crystal, case, theory, surface formation energy [J/m2]
(001)-oriented pyrite-type ZnO2 surface, 9.8 Å thick, MACE-MPA-0 (machine-learned potential), 0.51